[r2SCAN] AlF6Pd (P-1) (remark: the magnetic order is undecided): net magnetic moment = 0.00 μB/atom
[r2SCAN] AgCaHgLaO4 (P2/m): net magnetic moment = 0.00 μB/atom
[HSE06+D3] In2O(NH)(OH)Cl (P21): net magnetic moment = 0.00 μB/atom
[HSE06] AgF16In2RbZr2 (P-1): net magnetic moment = 0.00 μB/atom
[r2SCAN] Cs2I6NaY (P21/c): net magnetic moment = 0.00 μB/atom
[PBEsol] Hf8Mo3Re10W2Zn (C2/m): net magnetic moment = 0.00 μB/atom
[r2SCAN] Hg3Ir3Pt2Te6 (Cmcm): net magnetic moment = 0.00 μB/atom
[r²SCAN+rVV10] In5LiS4Se4 (P-42m): net magnetic moment = 0.00 μB/atom